Formula, Space group, Method, Distance to the next valence band [eV]
WSe2 (tungsten(IV) selenide), P-6m2, r2SCAN+rVV10, 1.33
Nd2TeO6, P212121, r²SCAN, 0.00
C10H20O2, P21, r2SCAN+rVV10, 0.00
RbCdF3, R-3c, r²SCAN, 0.00